Simulation summary

crystal  space group  system  method  HSE06 band gap of the underlying bands, including spin–orbit coupling [eV]
Sn2GeTe3  Cmc21  temperature: 600, bands: hse06, carriers: holes, doping: 19  r2SCAN's bands fitted to HSE06's (with spin-orbit coupling)  0.56
rhombohedral Sr2SbI  R-3m  temperature: 900, bands: hse06, carriers: electrons, doping: 19  r2SCAN's bands fitted to HSE06's (with spin-orbit coupling)  1.52
trigonal BaCu2SnTe2Se2  P3_121  temperature: 600, bands: hse06, carriers: electrons, doping: 19  r2SCAN's bands fitted to HSE06's (with spin-orbit coupling)  1.04
orthorhombic SiAsTe  Pnna  temperature: 600, bands: hse06, carriers: electrons, doping: 19  r2SCAN's bands fitted to HSE06's (with spin-orbit coupling)  1.56
Mg2As2Te2Se3  P-3m1  temperature: 600, bands: hse06, carriers: electrons, doping: 19  r2SCAN's bands fitted to HSE06's (with spin-orbit coupling)  1.18